{"formula": "reaction Si3H8* → SiH3SiH2* + SiH3* on the Ni/Si termination of NiSi(111) precovered by CO at 8.6 per nm²", "case": "supercell area of 1.16 nm²", "xc": "RPBE//rev-vdW-DF2", "remark": "the barrier may be too high, as the path starts above the reactants' lowest state; the surface itself rearranges; the layer rearranges into a higher form than its reference, and a lower one may exist", "energy of the transition state relative to the gas-phase reactant [eV]": 4.64, "energy of the transition state less that on the clean surface, both relative to the gas [eV]": 3.49}
{"formula": "the reaction CH3CH(CH3)OH* → CH3C(CH3)OH* + H* on Rh(111) precovered with 1.9 (Cp) per nm²", "case": "1.57 nm² cell", "xc": "RPBE//rev-vdW-DF2", "remark": "any barrier to entering the layer is left out", "energy of the transition state relative to the gas-phase reactant [eV]": 1.32}
{"formula": "Ru(acac)2(CO)2* → Ru(acac)(CO)2* + acac* on Ru(10-15)/CO (5.9 CO per nm²)", "case": "1.69 nm² cell, acac: acetylacetonate", "xc": "r2SCAN+rVV10//rev-vdW-DF2", "remark": "the same calculation in rev-vdW-DF2 missed its lab check on clean surfaces' barriers; any barrier to entering the layer is left out; DFT didn't follow the whole path", "energy of the transition state relative to the gas-phase reactant [eV]": -2.29}
{"formula": "the reaction Ir(CH2CHCH2)3* → Ir(CH2CHCH2)2(CH2CCH2)* + H* on Ir(211) precovered with 5.5 H per nm²", "case": "1.82 nm² cell", "xc": "optB88-vdW//rev-vdW-DF2", "remark": "the same calculation in rev-vdW-DF2 missed its lab check on clean surfaces' barriers; any barrier to entering the layer is left out", "energy of the transition state relative to the gas-phase reactant [eV]": -2.71}
{"formula": "reaction Ni(CH2CHCH2)(Cp)* → Ni(Cp)* + CH2CHCH2* on Si-terminated NiSi2(111) precovered with 5.2 I per nm²", "case": "supercell area of 1.15 nm²", "xc": "r2SCAN+rVV10//rev-vdW-DF2", "remark": "the same calculation in rev-vdW-DF2 missed its lab check on clean surfaces' barriers; any barrier to entering the layer is left out", "energy of the transition state relative to the gas-phase reactant [eV]": -0.69}
{"formula": "reaction Co(EtCp)2* → Co(EtCp)* + (EtCp)* on Si-terminated CoSi2(111) precovered with 5.4 Cl per nm²", "case": "supercell area of 1.49 nm²", "xc": "r2SCAN+rVV10//rev-vdW-DF2", "remark": "the same calculation in rev-vdW-DF2 missed its lab check on clean surfaces' barriers; the saddle has no imaginary mode on a rigid slab; any barrier to entering the layer is left out; DFT didn't follow the whole path; the saddle is mainly another motion than the bond's breaking", "energy of the transition state relative to the gas-phase reactant [eV]": -0.18}
{"formula": "HCHO* → CH2* + O* on Mo(110) already carrying 4.5 × 10¹⁴ N(CH3)2/cm²", "case": "supercell area of 1.12 nm²", "xc": "RPBE//rev-vdW-DF2", "remark": "the layer rearranges into a higher form than its reference, and a lower one may exist; any barrier to entering the layer is left out", "energy of the transition state relative to the gas-phase reactant [eV]": 0.06}
{"formula": "SiCl4* → SiCl3* + Cl* over Si-terminated TaSi2(10-12) in the presence of 3.9 N(CH3)2 per nm²", "case": "supercell area of 1.53 nm²", "xc": "RPBE//rev-vdW-DF2", "remark": "the barrier may be too low, as DFT didn't follow the whole path", "energy of the transition state relative to the gas-phase reactant [eV]": 2.18}
{"formula": "SiH3N(CH3)2(ads) → SiH2N(CH3)2(ads) + H(ads) on WSi2(112) (tetragonal, Si termination, Br precoverage 6.4 nm⁻²)", "case": "supercell area of 1.24 nm²", "xc": "rev-vdW-DF2", "remark": "this method missed its lab check on clean surfaces' barriers; the layer has a lower arrangement that the search missed; the surface itself rearranges; the layer rearranges into a higher form than its reference, and a lower one may exist; DFT didn't follow the whole path", "energy of the transition state relative to the gas-phase reactant [eV]": 0.58}
{"formula": "reaction ScCp3* → Sc(cyclo[CCHCHCHCH])Cp2* + H* on Al/Sc-terminated Al3Sc(111) precovered with 2.5 CH3CH(CH2)CH3 per nm²", "case": "supercell area of 2.03 nm²", "xc": "r2SCAN+rVV10//rev-vdW-DF2", "remark": "the same calculation in rev-vdW-DF2 missed its lab check on clean surfaces' barriers; any barrier to entering the layer is left out", "energy of the transition state relative to the gas-phase reactant [eV]": -0.98}
{"formula": "elementary reaction Si2Cl6* → SiCl2SiCl3* + Cl* on the Si-terminated (111) surface of C54-phase TiSi2 at a preadsorbed Br coverage of 8.8 nm⁻²", "case": "supercell area of 1.36 nm²", "xc": "RPBE//rev-vdW-DF2", "remark": "the layer has a lower arrangement that the search missed; the barrier may be too high, as the path starts above the reactants' lowest state; the surface itself rearranges; counts from the reactant's rearranged layer; the top may be too high, as its layer is in a higher form than the reactant's; the search may have missed a lower arrangement of the layer; may include a further rebuilding of the surface; the layer is metastable; the barrier may be too low, as DFT didn't follow the whole path", "energy of the transition state relative to the gas-phase reactant [eV]": 4.17}
{"formula": "the reaction Cu(iPr-amd)* → Cu* + iPr-amd* on Al-terminated θ-CuAl2(001) precovered with 2.7 CH3CH(CH2)CH3 per nm²", "case": "1.83 nm² cell, iPr-amd: N,N'-diisopropylacetamidinate", "xc": "rev-vdW-DF2", "remark": "this method missed its lab check on clean surfaces' barriers; the surface itself rearranges; counts from the reactant's rearranged layer; the search may have missed a lower arrangement of the layer", "energy of the transition state relative to the gas-phase reactant [eV]": -3.68, "energy of the transition state less that on the clean surface, both relative to the gas [eV]": 0.01}
{"formula": "Cl loss from adsorbed Si2Cl6 to give SiCl2SiCl3* and Cl* on the Co/Si termination of CoSi(100) in the presence of preadsorbed Si (13.7 atoms nm⁻²)", "case": "supercell area of 1.17 nm²", "xc": "RPBE//rev-vdW-DF2", "energy of the transition state relative to the gas-phase reactant [eV]": 1.33}
{"formula": "Si2Cl6 decomposition (Si2Cl6* → 2 SiCl3*) on Si-terminated Mo3Si(110) predosed with 3.0 CO per nm²", "case": "supercell area of 1.35 nm²", "xc": "RPBE//rev-vdW-DF2", "remark": "any barrier to entering the layer is left out; DFT didn't follow the whole path", "energy of the transition state relative to the gas-phase reactant [eV]": 1.92}
{"formula": "reaction HCl* → Cl* + H* on Ni-terminated δ-Ni2Si(100) (axes b < a < c) precovered with 2.9 PF3 per nm²", "case": "supercell area of 1.05 nm²", "xc": "rev-vdW-DF2", "remark": "this method missed its lab check on clean surfaces' barriers; any barrier to entering the layer is left out", "energy of the transition state relative to the gas-phase reactant [eV]": -0.43}
{"formula": "SiH2I2* → SiH2I* + I* on Si-terminated NbSi2(10-12) with 13.7 Si/nm² preadsorbed", "case": "supercell area of 1.53 nm²", "xc": "RPBE//rev-vdW-DF2", "remark": "the layer has a lower arrangement that the search missed", "energy of the transition state relative to the gas-phase reactant [eV]": 0.72}
{"formula": "Si3H8(ads) → SiH3SiH2SiH2(ads) + H(ads) on MoSi2(112) (tetragonal, Si termination, I precoverage 5.6 nm⁻²)", "case": "supercell area of 1.24 nm²", "xc": "rev-vdW-DF2", "remark": "this method missed its lab check on clean surfaces' barriers; the barrier may be far too high, as the path may not begin at the reactant's lowest pose; the surface itself rearranges; the layer rearranges into a higher form than its reference, and a lower one may exist; the search may have missed a lower arrangement of the layer", "energy of the transition state relative to the gas-phase reactant [eV]": 0.73}